With r²SCAN+rVV10, we obtain for Ca₄PuSe₅ [I4/mmm] a nearest-neighbour Ca–Se distance of 2.95 Å and a nearest-neighbour Pu–Se distance of 2.95 Å. Calculations on Rh2NiSn [I4/mmm] with r²SCAN yield a nearest-neighbour Rh–Ni distance of 2.68 Å and a nearest-neighbour Rh–Sn distance of 2.68 Å. Calculations on CoGaSc [P6̄2m] with r²SCAN yield a nearest-neighbour Co–Ga distance of 2.48 Å and a nearest-neighbour Sc–Co distance of 2.70 Å. Calculations on La₃Ru₂Sn₂ [Immm] with r²SCAN yield a Ru–Ru nearest-neighbor distance of 2.31 Å, a nearest-neighbour Ru–Sn distance of 2.73 Å, a nearest-neighbour La–Ru distance of 3.01 Å and a nearest-neighbour La–Sn distance of 3.32 Å. With r²SCAN, we obtain for PdPt₃V₁₂ [Pmmm] a V–V nearest-neighbor distance of 2.37 Å, a nearest-neighbour V–Pd distance of 2.67 Å and a nearest-neighbour V–Pt distance of 2.67 Å. Calculations on PdSeSn [P2₁3] with r²SCAN yield a nearest-neighbour Pd–Se distance of 2.60 Å and a nearest-neighbour Pd–Sn distance of 2.66 Å. Calculations on La₃OY [Pm3̄m] with r²SCAN+rVV10 yield a nearest-neighbour La–O distance of 2.58 Å and a nearest-neighbour La–Y distance of 3.65 Å. With r²SCAN, we obtain for CoLa₈Rh₂Ru [P2/m] a nearest-neighbour La–Co distance of 2.76 Å, a nearest-neighbour La–Ru distance of 2.83 Å and a nearest-neighbour La–Rh distance of 2.85 Å. With r²SCAN, we obtain for O₆RhRuSn [P4₂nm] a nearest-neighbour Ru–O distance of 1.95 Å, a nearest-neighbour Rh–O distance of 1.97 Å and a nearest-neighbour Sn–O distance of 2.04 Å. With r²SCAN, we obtain for As₂Cs₂O₇Sr [C2/c] a nearest-neighbour As–O distance of 1.66 Å, a nearest-neighbour Sr–O distance of 2.49 Å and a nearest-neighbour Cs–O distance of 3.06 Å. Calculations on CoTaZr [Fddd] with r²SCAN yield a Co–Co nearest-neighbor distance of 2.58 Å, a nearest-neighbour Ta–Co distance of 2.60 Å and a nearest-neighbour Zr–Co distance of 2.67 Å. With r²SCAN, we obtain for LiMgPdSn [F-43m] a nearest-neighbour Li–Mg distance of 2.80 Å, a nearest-neighbour Mg–Pd distance of 2.80 Å and a nearest-neighbour Pd–Sn distance of 2.80 Å. Calculations on CuPd₂Zn [Fm3̄m] with r²SCAN yield a nearest-neighbour Pd–Cu distance of 2.60 Å and a nearest-neighbour Pd–Zn distance of 2.60 Å. Calculations on BaCaF₇Ti [P2₁/c] with r²SCAN+U yield a nearest-neighbour Ti–F distance of 1.90 Å, a nearest-neighbour Ca–F distance of 2.22 Å and a nearest-neighbour Ba–F distance of 2.60 Å. Calculations on La11Ru12C18 [I-43m] with r²SCAN yield a C–C nearest-neighbor distance of 1.44 Å, a nearest-neighbour Ru–C distance of 1.92 Å, a nearest-neighbour La–C distance of 2.78 Å and a nearest-neighbour La–Ru distance of 3.11 Å. With r²SCAN, we obtain for AsMgO₆Rh [P3̄1c] a nearest-neighbour As–O distance of 1.83 Å, a nearest-neighbour Rh–O distance of 1.95 Å and a nearest-neighbour Mg–O distance of 2.12 Å. With r²SCAN+U, we obtain for Cl₆CrNaV [P3̄1c] a nearest-neighbour Cr–Cl distance of 2.37 Å, a nearest-neighbour V–Cl distance of 2.48 Å and a nearest-neighbour Na–Cl distance of 2.82 Å. Calculations on Be2BrCl3 [Cm] with r²SCAN+rVV10 yield a nearest-neighbour Be–Cl distance of 2.03 Å and a nearest-neighbour Be–Br distance of 2.19 Å. With r²SCAN, we obtain for Ni20Ga3B6 [Fm-3m] a nearest-neighbour Ni–B distance of 2.05 Å and a nearest-neighbour Ni–Ga distance of 2.38 Å. Calculations on C₁₁H₁₄BrNO₃ [P2₁] with r²SCAN+rVV10 yield a nearest-neighbour H–O distance of 0.98 Å, a nearest-neighbour C–H distance of 1.09 Å, a nearest-neighbour C–N distance of 1.16 Å, a C–C nearest-neighbor distance of 1.33 Å, a nearest-neighbour C–O distance of 1.41 Å and a nearest-neighbour C–Br distance of 1.91 Å. With r²SCAN, we obtain for Pa5CN4 [Immm] a nearest-neighbour Pa–N distance of 2.46 Å and a nearest-neighbour Pa–C distance of 2.48 Å. With r²SCAN+U, we obtain for Ba₃Fe₂O₉Ru [P6₃mc] a nearest-neighbour Fe–O distance of 1.91 Å, a nearest-neighbour Ru–O distance of 1.92 Å and a nearest-neighbour Ba–O distance of 2.83 Å. Calculations on K₂O₇PaV₂ [C2/m] with r²SCAN+U yield a nearest-neighbour V–O distance of 1.79 Å, a nearest-neighbour Pa–O distance of 2.14 Å and a nearest-neighbour K–O distance of 2.90 Å. With r²SCAN, we obtain for Ba2PdH2S10O34 [P-1] a nearest-neighbour H–O distance of 1.01 Å, a nearest-neighbour S–O distance of 1.42 Å, a nearest-neighbour Pd–O distance of 2.02 Å and a nearest-neighbour Ba–O distance of 2.73 Å.